Computed values

| crystal | symmetry | system | method | remark | result |
|---|---|---|---|---|---|
| amorphous gallium zinc oxide with an atomic Ga:Zn ratio of 1:5 | - | Zn atom (bonded to 4 O; 3.45 Å from the defect) at an O vacancy holding one H (charge -1; as H on metal; the missing O was bonded to 1 Ga and 3 Zn; nearest metals Ga at 1.6 Å, Zn at 1.7 Å, Zn at 2.1 Å, Zn at 2.2 Å and Zn at 3.0 Å) | r2SCAN | not checked against measurements; a learned potential made the glass; it may ionize in a larger cell; metals trap two of the electrons, and in HSE06 such forms are almost never as stable as charge +1; without the cell's charged background, about 0.2 eV higher per unit of positive charge; with the core hole its sign may differ | initial-state Zn 1s binding-energy shift (relative to its element's mean in the defect-free film) -0.02 eV; initial-state Zn 1s binding-energy shift (relative to the same atom without the defect) -0.29 eV |
| monoclinic HfO2 | P21/c | complex of a S-for-O substitution and an Al-for-Hf substitution, in its lowest form at each charge | HSE06 | not checked against measurements | change in formation energy at a hydrostatic volume change of -1.5% (charge -1, Fermi level at the valence band top) 210 meV; change in formation energy at a hydrostatic volume change of +1.5% (charge -1, Fermi level at the valence band top) -197 meV; change in formation energy at -2% biaxial strain in the (001) plane (charge -1, Fermi level at the valence band top) 88 meV; change in formation energy at +2% biaxial strain in the (001) plane (charge -1, Fermi level at the valence band top) -187 meV; change in formation energy at -1% strain under uniaxial stress along [100] (charge -1, Fermi level at the valence band top) 71 meV; change in formation energy at +1% strain under uniaxial stress along [100] (charge -1, Fermi level at the valence band top) -71 meV |
| 2H-AlN | - | complex of a C-for-N substitution and a C-for-N substitution, charge -1, spin 1/2, about Cs symmetry, nucleus: Al with 2 N at 1.89 Å and 2 C at 1.94 to 1.97 Å, 1.97 Å from the atom with the most spin | HSE06 | - | quadrupole coupling eQVzz/h of ²⁷Al -4.29 MHz; field-gradient asymmetry η 0.88; net spin on the atom (in its Voronoi cell) 0.037 electrons; net s spin on the atom (in its PAW sphere) -0.006 electrons; net p spin on the atom (in its PAW sphere) 0.029 electrons; net d spin on the atom (in its PAW sphere) 0.017 electrons |
| Langmuir–Hinshelwood step Si2H6* + Cl* → SiH3SiH2* + HCl* on Cl-precovered (9.2 Cl per nm²), Si-terminated TaSi2(10-12) | - | 1.53 nm² cell | r2SCAN+rVV10//rev-vdW-DF2 | the same calculation in rev-vdW-DF2 missed its lab check on clean surfaces' barriers; the layer has a lower arrangement that the search missed; the barrier may be too high, as the path starts above the reactants' lowest state; the surface itself rearranges; may include a further rebuilding of the surface; the layer is metastable; the clean surface was searched harder than the layer; it binds differently on the clean surface | energy of the transition state less that on the clean surface, both relative to the gas 3.25 eV |
| pristine Cu(111) | - | Al atom (in C4H10AlO; bonded to O and C, and to 3 Cu of the surface) of the adsorbed product of the step AlMe2(OiPr) → AlMe(OiPr)* + Me*, coverage 1.14 per nm² | PBEsol ΔSCF on r2SCAN+rVV10 geometries | its lab check passed, but had no case like this; its calibration, in a metal, may not carry over; the product may have lower forms | core-level Al 2p3/2 binding energy (from the Fermi level, calibrated to one measured line) 72.87 eV |
| single Mo-for-Ti substitution 3.1 Å under the mixed Si–Ti termination of TiSi(210) | - | axes b < c < a | r2SCAN+rVV10 on rescaled rev-vdW-DF2 geometries | the same calculation in rev-vdW-DF2 missed its lab check on pure metals | substitution energy (Mo taken from solid Mo, Ti returned to solid Ti) 0.87 eV; segregation energy (from the like site 5.1 Å deep, negative if this site is favored) -0.10 eV |
| manganese substituted for nickel at the (111) twin boundary in MnP-structured NiSi | - | most stable site, one solute atom per 1.14 nm² | r2SCAN | - | shortest Mn-Si distance from the solute 2.42 Å; shortest Mn-Ni distance from the solute 2.71 Å; Bader charge of the Mn solute 0.46 e; Hirshfeld magnetic moment of the Mn solute 2.78 μB; Voronoi volume of the Mn solute 13.5 Å³ |
| monoclinic (P21/c) ZrO2 with La on 6.25% of the cation sites and Ta on 6.25% of the cation sites | - | clamped to the polar phase's (001) plane at 0% biaxial strain, in its own lowest orientation, one quasi-random Zr28La2Ta2O64 cell | r2SCAN | not checked against measurements | energy relative to the polar Pca21 film -25.3 meV per formula unit |
| rhombohedral YOF | R-3m | Au-for-Y substitution | DD-RSH-CAM | - | zero phonon line (hole capture at charge -2) 4.32 eV; relaxation energy (hole capture at charge -2) 1.64 eV; mean phonon energy (hole capture at charge -2) 42 meV; lower bound on the Huang Rhys factor (hole capture at charge -2) 39.1; classical barrier to nonradiative capture (hole capture at charge -2) 1.10 eV; emission peak if radiative (hole capture at charge -2) 2.68 eV |
| Mg-doped m-Hf0.5Zr0.5O2 (P21/c), 6.25 cat% Mg, with 3.12% compensating O vacancies | - | clamped to the polar phase's (111) plane at -2% biaxial strain, in its own lowest orientation, one quasi-random Hf15Zr15Mg2O62 cell | r2SCAN+rVV10 | the monoclinic phase is strongly distorted | volume per cation site 34.11 Å³; mean in-plane stress (positive if tensile) -1.8 GPa |
| the reaction MoO(OH)Cl2* → MoO2Cl2* + H* on Mo/Si-terminated tetragonal MoSi2(110) | - | - | RPBE//rev-vdW-DF2 | - | activation barrier from the adsorbed reactant 0.82 eV |
| HBr-covered Si(111)-(2×2) adatom–rest-atom reconstruction (7.8 HBr per nm², starting from the bare surface) | - | 1.53 nm² cell | r2SCAN+rVV10 | a rebuilt layer, which a real surface needn't reach | mean Bader charge before the modification (lifted surface Si bonded to 2 Br and 1 H of the added atoms) -0.49 e; mean Bader charge after the modification (lifted surface Si bonded to 2 Br and 1 H of the added atoms) 1.91 e; mean length of the intact back bonds to Si before the modification (lifted surface Si bonded to 2 Br and 1 H of the added atoms) 2.389 Å; mean length of the intact back bonds to Si after the modification (lifted surface Si bonded to 2 Br and 1 H of the added atoms) 2.378 Å |
| zero-bias junction of w-Al0.67Sc0.33N(0001) with Ti-terminated TiN(111) on both sides | - | 8 cation planes thick, ordered alloy with zigzag chains of the rarer cation, rock-salt TiN strained to fit the film, abrupt single-domain model, with Ru in place of the metal of the electrode's first plane at its top interface, polarized away from the top interface | RPBE on r2SCAN+rVV10 geometries | not checked against measurements; the electrode is strained by up to 5.6%; an electrode reconstructed | out-of-plane electric field in the film (negative if it opposes the polarization) -0.2 MV/cm |
| dissociation of adsorbed SiH4 into adsorbed SiH3 and adsorbed H on the Si-terminated (011) surface of PtSi (b < a < c setting) precovered with 17.7 Pt per nm² | - | 1.58 nm² cell | optB88-vdW//rev-vdW-DF2 | the same calculation in rev-vdW-DF2 missed its lab check on clean surfaces' barriers; an adsorbed state may be short-lived; it may split as it lands; the saddle has no imaginary mode on a rigid slab | activation barrier from the adsorbed reactant 0.11 eV |
| amorphous gallium zinc oxide with an atomic Ga:Zn ratio of 2:1 | - | Zn atom (with a share of the trapped electrons; neighbours O at 1.93, 1.97 and 2.16 Å; nearest metal Ga at 2.37 Å; 4.59 Å from the defect) at an O vacancy holding one H (charge -1; as H on metal; the missing O was bonded to 2 Ga and 1 Zn; nearest metals Zn at 1.8 Å, Ga at 1.8 Å, Ga at 2.4 Å, Ga at 3.0 Å and Ga at 3.2 Å) | r2SCAN ΔSCF | not checked against measurements; a learned potential made the glass; it may ionize in a larger cell; metals trap two of the electrons; without the cell's charged background, about 0.2 eV higher per unit of positive charge | core-level Zn 2p binding-energy shift (relative to its element's mean in the defect-free film) -0.56 eV |
| outward diffusion of S at the Ru(10-11) surface | - | 1.5 S atoms/nm², from its most stable site 2.15 to 4.3 Å deep to that on the surface | RPBE + harmonic transition-state theory on rescaled rev-vdW-DF2 geometries and vibrations | not checked against measurements; a host atom moved far off its site; the saddle leads to a state with a displaced host atom | log10 of the rate constant in s⁻¹ (200 °C) 9.9; log10 of the rate constant in s⁻¹ (300 °C) 10.4; log10 of the rate constant in s⁻¹ (400 °C) 10.8 |
| HfZrO4 | Pc | Al on Zr's site next to Ti on Hf's site, polar orthorhombic phase, Hf and Zr in alternate (001) planes, charge -2, spin 1/2, about C1 symmetry, nucleus: Zr with 7 O at 2.05 to 2.23 Å, 3.4 Å from the atom with the most spin | HSE06 | hardly checked against measurements for such a metal; the isotropic part is numerically unsure by about 3 MHz; the isotropic part lacks core polarization | isotropic ⁹¹Zr hyperfine coupling a -6.28 MHz |
| amorphous Ga-Zn oxide (Ga:Zn = 1:1) | - | O atom (neighbours Ga at 1.85 Å (which has 4 O), Ga at 1.88 Å (4 O), Ga at 1.91 Å (4 O)), defect-free, quenched sample 7, 1 eV broadening, energy scale calibrated to ZnO's measured peak | LAK with a full core hole on r2SCAN geometries | such values missed their lab check; a learned potential made the glass | onset of the O K-edge absorption (where the cross-section reaches 0.25 Mb) 533.29 eV; centroid of the O K-edge absorption (over 528 to 548 eV) 538.65 eV; peak energy of the O K-edge absorption (1st of 3 peaks) 535.7 eV; peak energy of the O K-edge absorption (2nd of 3 peaks) 537.6 eV; peak energy of the O K-edge absorption (3rd of 3 peaks) 543.4 eV |
| α-cristobalite SiO2(101) with 4.9 single silanols per nm² | - | band of the Si-O stretch of OH bonded to Si (mixed with the motion of the slab's own bonds; 3 modes per cell) at the reacting site after the step Al-O-H* + HfCl4 → Al-O-HfCl3* + HCl (earlier: AlMe3 monomer binds at O-H and loses Me as CH4, then H2O replaces the grafted group's Me with OH, releasing CH4 (twice)), 1.6 nm² cell | r2SCAN+rVV10 | such values missed their lab check in r2SCAN+rVV10; the product may have lower forms | harmonic wavenumber (intensity-weighted mean) 969 cm-1; harmonic wavenumber with D in place of H 948 cm-1 |
| wurtzite GaN | P63mc | B on Ga's site next to Sc on Ga's site, charge +1, Cs symmetry, local vibrational mode: the 4th highest of 8, mostly of atoms other than the defect's B, in a phonon gap | r2SCAN | its lab check passed, but had no case like this | harmonic wavenumber 502 cm-1; harmonic wavenumber (¹⁵N in place of ¹⁴N at an N 1.49 Å from the defect's B) 494 cm-1 |
| Ge-Si bond oxidation of the SiGe model cluster GeH(SiH3)(OH)-SiH3 by aqueous peroxyacetic acid/HF | - | 3 further explicit waters, etchant at 1 mol/L, its parts already together, multistep oxidation | PBE0-D3(BJ)/SMD//B3LYP-D4 | this method missed its lab check; ωB97M-V's barriers for Ge and SiGe are far above those from measured etch rates | Gibbs energy barrier at 25 °C (largest rise from the reactants or any minimum reached first) 66.3 kJ/mol; log10 of the Eyring rate per bond in s⁻¹ (25 °C, 1 mol/L of preassociated etchant) 1.2 |
| diamond-cubic Ge | Fd-3m | complex of S at a substitutional site and P at a substitutional site, at the measured lattice, charge +1, C3v symmetry, atom: the defect's P, with 3 Ge as neighbours | r2SCAN | - | on-site force constant (stiffest axis, with all other atoms held) 11.4 eV/Å²; on-site force constant (middle axis, with all other atoms held) 11.4 eV/Å²; on-site force constant (softest axis, with all other atoms held) 6.50 eV/Å² |
| amorphous HfO2 on amorphous InGa3Zn2O8 | - | O atom (bonded to 1 Zn at 1.93 Å and 2 Hf at 2.02 to 2.15 Å; 3.5 Å from the defect's centre; 1.9 Å into the amorphous HfO2 from the interface) at an O vacancy (charge 0; 1.1 Å into the amorphous HfO2 from the interface) in a stack | HSE06 ΔSCF | atoms' shifts narrowly missed their lab check; one small model of the interface | core-level O 1s binding-energy shift (relative to the mean line inside the amorphous HfO2 without the defect) -0.17 eV |
| In-doped m-HfO2 (P21/c), 6.25 cat% In, with 1.56% compensating O vacancies | - | clamped to the polar phase's (001) plane at 0% biaxial strain, in its own lowest orientation, one quasi-random Hf30In2O63 cell | r2SCAN | not checked against measurements | energy relative to the polar Pca21 film -50.6 meV per formula unit |